DFT results

At the DFT (r2SCAN) level, Sr$_{3}$SiO$_{5}$ (P4/ncc) shows a density of 4.72 g/cm³, an energy above competing phases of 6 meV/atom and a cohesive energy of 5.91 eV/atom. At the DFT (r2SCAN) level, URhGe2 (Immm) shows a density of 10.51 g/cm³, an energy above competing phases of -42 meV/atom, a cohesive energy of 5.30 eV/atom and a states at Fermi level of 0.69 per eV per atom. According to r²SCAN with spin-orbit coupling in second variation, Fe2NNiPt (P4/mmm, tetragonal) has an anisotropy constant K in r2SCAN of 4.34 MJ/m³, an anisotropy energy per magnetic atom in r2SCAN of 0.769 meV and an orbital moment of the most magnetic atom in r2SCAN of 0.043 μB. At the DFT (r2SCAN) level, Zr$_{2}$VGe$_{3}$Sb$_{3}$ (P4/nmm) shows a density of 7.57 g/cm³, an energy above competing phases of 46 meV/atom, a cohesive energy of 4.39 eV/atom and a states at Fermi level of 0.34 per eV per atom. According to DFT-PBE, WNi$_{2}$Os$_{3}$ (P2$_{1}$/m) (non-spin-polarized) has a density of 17.95 g/cm³, a cohesive energy of 7.24 eV/atom and a states at Fermi level of 0.58 per eV per atom. According to r²SCAN, on the structure from r²SCAN+rVV10, MgNi(OH)6 (P1) has an electronic permittivity in r2SCAN of 4.33. According to DFT-PBE, NdBi$_{2}$O$_{4}$Br (P4/mmm) (remark: 4f levels left out) has a calculated least direct gap of 1.70 eV. According to DFT (r2SCAN), KAgO (Cmcm) has a formation energy of -0.8 eV/atom.